First-principles data

the gas-phase reaction HfCl4(OH2) → HfCl4 + H2O; CCSD(T)//PBE0-D3(BJ) (remark: not checked against measurements); bond dissociation enthalpy at 298 K 61.2 kJ mol⁻¹
hydroxylated m-HfO2(-111) with 2.3 terminal and 2.3 bridging OH groups per nm², band of the O-H stretch of hydrogen-bonded OH bonded to two Hf (one mode per cell) at the reacting site after the step O-H* + SiMe3Cl → O-SiMe3* + HCl, 1.3 nm² cell; r2SCAN+rVV10 (remark: such values missed their lab check in r2SCAN+rVV10; the product may have lower forms; rough for a hydrogen-bonded group); 0→1 transition wavenumber (Morse oscillator estimate) 3224 cm-1
InGaZnO4 in the R3m structure with 11.1% Sn occupancy of the In positions (dopant density 1.4×10²¹ cm⁻³), crystal with Ga and Zn in separate layers, periodic array of neutral dopants, at the undoped r2SCAN lattice, no spin-orbit coupling; r²SCAN (remark: the same calculation in HSE06 missed its lab check); EF − EV 2.940 eV; absorption-edge blueshift 1.204 eV; optical (conductivity) effective mass of electrons 0.471 m_0; unscreened free-carrier plasma energy 2.00 eV
InGaZnO4 (P2/m), Se on O's site, with its cations ordered, on the O site with 1 Ga + 3 In neighbours at a mean 2.15 Å, net spin 1 μB at charge +3 and 0 μB at charge +2, in a metastable form at charge +2; DD-r2SCAN (remark: it has rearranged away from the named sites; one charge is never the lowest (negative U); an unsure charge correction; one vibration describes it poorly; such values missed their lab check); S (q = +3, from the q = +2 geometry) 52; effective phonon frequency ħΩ for charge state +3 in the +3/+2 configuration coordinate diagram 15 meV; S (q = +2, from the q = +3 geometry) 96; effective phonon frequency ħΩ for charge state +2 in the +3/+2 configuration coordinate diagram 18 meV; PL FWHM (0 K, electron capture, initial charge +3) 0.44 eV
BP (F-43m), Ge_P at the (111) CTB, a rotation twin, charge -1; PBEsol on rescaled r2SCAN geometries (VASP) (remark: not checked against measurements; uncertain by about 0.005 eV from the potential step across the fault); dopant segregation energy at the site closest to the fault plane, taken from the side of the polar fault with the lower dopant energy, negative values meaning segregation is favored -0.088 eV
InLa2Si2 (Pbam), r2SCAN structure, axes c < a < b; HSE06 + Boltzmann transport with a constant mean free path (remark: the same calculation in r2SCAN missed its lab check; a component's sign depends on the scattering that is assumed; so anisotropic that a polycrystal's value can lie far from the mean); ordinary low-field Hall coefficient RH for B ∥ a at 295 K (negative for electrons) 1.36 ×10⁻¹⁰ m³/C; ordinary low-field Hall coefficient RH for B ∥ b at 295 K (negative for electrons) 3.84 ×10⁻¹⁰ m³/C; initial slope dρ_H/dB of the ordinary Hall resistivity at 295 K for B ∥ c (negative if electron-like) 27.7 ×10⁻¹⁰ m³/C; orientation-averaged normal Hall coefficient at 295 K (low field, negative for n-type conduction) 11.0 ×10⁻¹⁰ m³/C
the reaction RuH2(PF3)* → RuH2* + PF3* on Ru/Si-terminated CsCl-type RuSi(110); optB88-vdW//rev-vdW-DF2 (remark: the same calculation in rev-vdW-DF2 missed its lab check; no saddle was found on the path); ΔE_max of the proposed path vs. adsorbed reactant 0.60 eV
[Co(H2O)6]²⁺ + C4H13N3 = [Co(C4H13N3)(H2O)3]²⁺ + 3 H2O (aqueous), ligand, in any protonation state: diethylenetriamine; PBE0-D3(BJ)/SMD//B3LYP-D4 with no outer waters (remark: the same calculation in ωB97M-V/SMD missed its lab check; the method's mean absolute error on like measurements is 8.8 log units); log10 K_assoc at T = 25 °C 20.0
model native oxide of Cu: Cu2O(100), bridging OH coverage 5.6 per nm², reaction O-H* + HfCl4 → O-HfCl3* + HCl at a full inhibitor layer of ethanol (bound by EtOH + OH* → C2H5O* + H2O; 5.6 per nm²), less one molecule per cell,, 1.43 nm² cell; optB88-vdW//r2SCAN+rVV10 (remark: not checked against measurements); ETS − E(separated reactants) -0.08 eV; reaction barrier from the adsorbed state 0.82 eV; ΔETS, inhibited minus uninhibited surface, each at its best site 0.61 eV; final-state energy with products adsorbed, relative to reactants at infinite separation -0.47 eV; overall reaction energy, separated reactants to separated products -0.22 eV
ZnTe (F-43m), (111) intrinsic stacking fault, under 3% compressive strain along the plane's normal, counting the work against that constant stress; LDA on r2SCAN geometries; change in electron potential energy across the fault in the direction of the cation face -0.036 eV
In/Nb co-doped tetragonal ZrO2 (P42/nmc) with 6.25% In and 6.25% Nb on the cation sites, stress-free, one quasi-random Zr28In2Nb2O64 cell; DFT-LDA (remark: the same calculation in r2SCAN+rVV10 missed its lab check); energy above the polar orthorhombic phase (Pca2_1) 18.4 meV per formula unit
Si, interstitial Os atom (Os_i), charge +1, spin 1/2, about D2d symmetry, nucleus: Si with 4 Si at 2.33 to 2.36 Å, 4.79 Å from the atom with the most spin, mean of 4 alike; HSE (remark: sensitive to the k-mesh; the isotropic part lacks core polarization); Si-29 contact hyperfine constant 5.08 MHz; anisotropic part b of the silicon-29 hyperfine interaction (where A∥ = a + 2b) 0.36 MHz
4H-SiC, F–B complex (F_i–B_C), in its lowest form at each charge; r²SCAN (remark: one charge would lose its carrier to a band; not checked against measurements); trap level Et − Ev (2+/+) -0.07 eV; linear pressure coefficient of ε(+2/+1) − E_VBM 1 meV/GPa; pressure coefficient of EC − ε(+2/+1) 1 meV/GPa
W at the (11-23)[1-100] symmetric tilt grain boundary in hcp Ru, one solute atom per 0.83 nm²; GGA-PBEsol (remark: the same calculation in r2SCAN missed its lab check); E_seg at the most favorable segregation site, relative to a substitutional site in bulk Ru (negative if bound) -0.37 eV
α-cristobalite SiO2(101) with 4.9 single silanols per nm², surface O atom (bonded to Si, and to B of the adsorbate; 0.3 Å below the adsorbate-free surface's top heavy atom) beside the adsorbed product of the step O-BCl2* + H2O → O-BCl(OH)* + HCl (earlier: BCl3 binds at O-H and loses Cl as HCl), coverage 0.61 per nm²; r2SCAN ΔSCF on r2SCAN+rVV10 geometries (remark: its lab check passed, but had no case like this; the product may have lower forms); O 1s binding energy (referenced to the vacuum level of the adsorbate-free surface, calibrated to one measured line) 538.45 eV; binding energy offset of the oxygen 1s photoemission peak from the substrate's own peak 0.48 eV; O 1s core-level shift excluding final-state screening, relative to the same line of the substrate 0.31 eV; ΔBE_final(O 1s) vs. substrate peak 0.17 eV
a single Cu adatom on Rh(111) under 1.5% of biaxial tension; transition-state theory on RPBE with PBEsol's prefactor (remark: not checked against measurements); site-to-site jump frequency per path along the easiest direction at 25 °C 3.6e+10 s⁻¹; site-to-site jump frequency per path along the easiest direction at 100 °C 8.1e+10 s⁻¹
Nb2C (P-3m1), r2SCAN structure; LAK (remark: the lattice has imaginary phonons at 295 K in one or more functionals); ballistic-limit conductance per cross-sectional area, current crossing the (0001) plane 0.334 ×10¹⁵ S/m²; ballistic-limit conductance per cross-sectional area, current crossing the (10-10) plane 0.304 ×10¹⁵ S/m²; ballistic-limit conductance per cross-sectional area, current crossing the (11-20) plane 0.301 ×10¹⁵ S/m²; ballistic-limit conductance per cross-sectional area, current crossing the (10-11) plane 0.319 ×10¹⁵ S/m²
an isolated pair of neutral Fe and Os atoms, lowest electronic state found, the interaction energy over the bare nuclei's repulsion; scalar-relativistic r2SCAN (remark: not checked against measurements); Coulomb screening factor for atoms 0.7 Å apart 0.0174; Coulomb screening factor for atoms 0.8 Å apart 0.0111; Coulomb screening factor for atoms 0.9 Å apart 0.00713
electron-induced loss of a singly charged chlorine cation from gas-phase LaCl2(SH) leaving neutral LaCl(SH) and 2 free electrons; CCSD(T)//ωB97X-D3(BJ) (remark: not checked against measurements); thermodynamic threshold (T = 0 K) 18.21 eV
interstitial F at the metastable form of the coincidence interface of Al-terminated θ-CuAl2(001) with Ta-terminated WC-type TaN(0001), one solute atom per 1.08 nm², matched at 3:15 surface cells, rotated by 15°, TaN strained by 0.1% and -3.7%; r²SCAN (remark: this method missed its lab check; an idealized interface, with no sites tried inside the TaN; the clean interface may be only metastable; the host has moments that may be an artifact; the conductor would break within itself first; the fracture surfaces are metastable); Rice-Wang change in work of separation per solute atom, solute on the TaN fracture surface (negative if embrittling) -1.09 eV; solute-induced change in the work of separation per unit area, with the solute left on the TaN fracture surface -0.16 J m-2
a Ge dangling bond (backed by two Si and one Ge) near the interface of SiO2 on relaxed Si0.25Ge0.75(001), 0.9 Å into the Si0.25Ge0.75 from interface 1, total charge 0, reaction: Ge• + H2 → Ge-H + H; HISS (remark: one path at one site in one model; the released atom ends up bonded, not free; the same calculation in HSE06 missed its lab check); forward barrier height 0.89 eV
Ag (Fm-3m), free-standing wire, 0.57 nm across and running along [100],, 6 atoms per repeat; r²SCAN; fractional coordination loss 1 − ⟨Z⟩/Z_bulk of the ideal cut (neighbors within 3.48 Å) 50 %; ratio of undercoordinated to total atoms Nuc/N_tot for the ideal bulk truncation 100 %
Ag in place of one Ir atom 3.8 Å below the Ir(100) surface; RPBE on rescaled rev-vdW-DF2 geometries (remark: the same calculation in rev-vdW-DF2 missed its lab check on pure metals; the real surface reconstructs, unlike this one); reaction energy ΔE for host + Ag(s) → Ag-substituted host + Ir(s) 1.46 eV
ceria (CeO2) (Fm-3m), P atom occupying an O lattice site (PO), in the growth that favours it most, with chemical potentials relative to the elements of -1.75 eV for P and -3.28 eV for O; r2SCAN with HSE06 band edges (remark: not checked against measurements); charge-state +4 formation energy (EF at the VB maximum) -5.17 eV; charge-state +3 formation energy (EF at the VB maximum) -3.10 eV; charge-state +2 formation energy (EF at the VB maximum) 0.33 eV; charge-state -1 formation energy (EF at the VB maximum) 8.29 eV